{"compound": "gas-phase dissociative ionization e⁻ + GaH(NEtMe) → Ga(NEtMe) + H⁺ + 2 e⁻", "method": "B2GP-PLYP-D3(BJ)//ωB97X-D3(BJ)", "remark": "not checked against measurements", "thermochemical reaction threshold ΔE(0 K) [eV]": 14.82}
{"compound": "gas-phase dissociative electron attachment e⁻ + Ru(EtCp)Et(CO)2 → RuEt(CO)2⁻ + EtCp", "method": "PBE0-D3(BJ)//ωB97X-D3(BJ)", "remark": "not checked against measurements", "thermochemical reaction threshold ΔE(0 K) [eV]": 2.02}
{"compound": "gas-phase dissociative electron attachment e⁻ + Si(NEt2)(OMe)2 → Si(NEt2)(OMe) + OCH3⁻", "method": "PBE0-D3(BJ)//ωB97X-D3(BJ)", "remark": "not checked against measurements", "thermochemical reaction threshold ΔE(0 K) [eV]": 1.33}
{"compound": "dissociative ionization of gaseous ZrCl(NH2) to ZrCl⁺ + NH2 + 2e⁻ by electron impact", "method": "CCSD(T)//ωB97X-D3(BJ)", "remark": "not checked against measurements; a ground state's spin is unsure", "thermochemical reaction threshold ΔE(0 K) [eV]": 11.06}
{"compound": "dissociative attachment of a free electron to C2HCl3 (gas phase, products CCl2CCl⁻ and H)", "system": "parent molecule: trichloroethylene", "method": "CCSD(T)//ωB97X-D3(BJ)", "remark": "not checked against measurements", "thermochemical reaction threshold ΔE(0 K) [eV]": 2.08}
{"compound": "the gas-phase dissociative ionization e⁻ + NbF5(C2H4) → NbF4(C2H4)⁺ + F + 2 e⁻", "method": "PBE0-D3(BJ)//ωB97X-D3(BJ)", "remark": "not checked against measurements", "thermochemical reaction threshold ΔE(0 K) [eV]": 12.67}
{"compound": "gas-phase dissociative electron attachment e⁻ + Y(EtCp)3 → Y(EtCp)2 + EtCp⁻", "method": "B2GP-PLYP-D3(BJ)//ωB97X-D3(BJ)", "remark": "not checked against measurements", "thermochemical reaction threshold ΔE(0 K) [eV]": 2.53}
{"compound": "gas-phase dissociative electron attachment e⁻ + n-C6H14 → CH3CHCH2CH2CH2CH3⁻ + H", "system": "parent molecule: hexane", "method": "PBE0-D3(BJ)//ωB97X-D3(BJ)", "remark": "not checked against measurements", "thermochemical reaction threshold ΔE(0 K) [eV]": 4.25}